DFT results

Cs₂Mn₃Se₄ (Ibam, no. 72), neutral manganese-site vacancy (VMn) (site 1 of 2), 36-atom simulation cell / r2SCAN+rVV10 (remark: not the ground state) / net spin moment of the cell: 53 μB / largest spin moment on one atom: 4.488 μB
NbOBr3 (P-421m), neutral Nb vacancy, 40-atom cell / r2SCAN+D3(BJ) / net spin moment of the cell: 1 μB / largest spin moment on one atom: 0.415 μB
Y2C3N6 (R-3c), Ba substituting for Y, 1 in 8 / r2SCAN / net spin moment of the cell: 1 μB / largest spin moment on one atom: 0.060 μB
GeSiN₂O (Pmm2, no. 25), neutral germanium-site vacancy (VGe), 40-atom simulation cell / PBEsol / net spin moment of the cell: 4 μB / largest spin moment on one atom: 0.643 μB
Al₂B₄PAs₅ (Cm, no. 8), neutral aluminum-site vacancy (VAl) (next to 2 As and 2 P), 36-atom simulation cell / PBEsol (remark: doubtful) / net spin moment of the cell: 0.333 μB / largest spin moment on one atom: 0.048 μB
Zr3GeO8 (I-42m), P substituting for Ge, 1 in 4 / r2SCAN+rVV10 / net spin moment of the cell: 0.998 μB / largest spin moment on one atom: 0.212 μB
orthorhombic MgSiN2 (Pna21), Rh substituting for Mg, 1 in 8 / SCAN / net spin moment of the cell: 1 μB / largest spin moment on one atom: 0.738 μB
ordered Ga₀.₃₇₅Al₀.₆₂₅As (Pm, no. 6), neutral aluminum-site vacancy (VAl) (site 3 of 5), 32-atom simulation cell / PBEsol (remark: doubtful) / net spin moment of the cell: 0.197 μB / largest spin moment on one atom: 0.022 μB
ScGaAl6N8 (Pm), neutral N vacancy (site 2 of 8), 32-atom cell / PBEsol (remark: doubtful) / net spin moment of the cell: 0.125 μB / largest spin moment on one atom: 0.015 μB
In₅GaSe₆ (P3m1, no. 156), lead substitutional on indium (PbIn) (site 2 of 5), 1/20 substitution / LDA (remark: doubtful: the moment doesn't fit the electron count, so bands are partly filled on this k-mesh) / net spin moment of the cell: 0.614 μB / largest spin moment on one atom: 0.190 μB
Hf₃Sn₂S₅Se₅ (P3m1, no. 156), indium substitutional on tin (InSn) (site 2 of 2), 1/6 substitution / BEEF-vdW (remark: doubtful: the moment doesn't fit the electron count, so bands are partly filled on this k-mesh) / net spin moment of the cell: 0.768 μB / largest spin moment on one atom: 0.131 μB
In3AlP3As (R3m), neutral P vacancy (site 5 of 6), 48-atom cell / rMS-RPBEl (remark: doubtful: the moment doesn't fit the electron count, so bands are partly filled on this k-mesh) / net spin moment of the cell: 0.875 μB / largest spin moment on one atom: 0.107 μB
Sr₂MnAsO₆ (I4/m, no. 87), bromine substitutional on oxygen (BrO) (site 1 of 2), 1/24 substitution / N12 (remark: doubtful: the moment doesn't fit the electron count, so bands are partly filled on this k-mesh) / net spin moment of the cell: 16.78 μB / largest spin moment on one atom: 3.628 μB
Ag₂H₂OFI (P2₁, no. 4), sulfur substitutional on fluorine (SF), 1/4 substitution / mTASK / net spin moment of the cell: 0.998 μB / largest spin moment on one atom: 0.361 μB
In₇P₄As₃ (R3m, no. 160), ruthenium substitutional on indium (RuIn) (site 1 of 7), 1/21 substitution / r2SCAN+D3(BJ)-ATM (remark: doubtful) / net spin moment of the cell: 0.416 μB / largest spin moment on one atom: 0.222 μB
IrRhCoAl₃ (Pmm2, no. 25), neutral cobalt-site vacancy (VCo) (site 1 of 2), 48-atom simulation cell / N12 (remark: doubtful) / net spin moment of the cell: 0.002 μB
rutile titanium dioxide, chromium substitutional on titanium (CrTi), 1/8 substitution / r2SCAN+rVV10 / net spin moment of the cell: 2 μB / largest spin moment on one atom: 1.698 μB
CsCl-type ScIr, neutral iridium-site vacancy (VIr), 32-atom simulation cell / BEEF-vdW (remark: doubtful: the moment doesn't fit the electron count, so bands are partly filled on this k-mesh) / net spin moment of the cell: 1.226 μB / largest spin moment on one atom: 0.043 μB
HCuTlSeO₅ (P2₁/m, no. 11), tin substitutional on thallium (SnTl), 1/4 substitution / r2SCAN+rVV10 (remark: not the ground state) / net spin moment of the cell: 3 μB / largest spin moment on one atom: 0.639 μB
Bi2FeAlO6 (R-3), neutral Fe-on-Bi antisite, 40-atom cell / MVS (remark: not the ground state) / net spin moment of the cell: 24.98 μB / largest spin moment on one atom: 4.129 μB
BaSrHgSn (F-43m), neutral Ba-on-Hg antisite, 32-atom cell / PBEsol (remark: doubtful: the moment doesn't fit the electron count, so bands are partly filled on this k-mesh) / net spin moment of the cell: 0.565 μB / largest spin moment on one atom: 0.026 μB
beta-ytterbium borate, neutral ytterbium-site vacancy (VYb), 40-atom simulation cell / r2SCAN+SOC (remark: 4f levels left out; 4f moments left out) / net spin moment of the cell: 2.995 μB / largest spin moment on one atom: 0.313 μB / largest orbital moment on one atom, in size: 0.000 μB
In₃Al₄AsSb₆ (R3m, no. 160), neutral indium-site vacancy (VIn) (next to 1 As and 3 Sb), 42-atom simulation cell / LDA (remark: doubtful: the moment doesn't fit the electron count, so bands are partly filled on this k-mesh) / net spin moment of the cell: 0.563 μB / largest spin moment on one atom: 0.195 μB
ordered In₀.₂₅Al₀.₇₅As₀.₇₅Sb₀.₂₅ (Pm, no. 6), neutral arsenic-site vacancy (VAs) (next to 4 Al), 32-atom simulation cell / r2SCAN+D3(BJ) / net spin moment of the cell: 0.999 μB / largest spin moment on one atom: 0.134 μB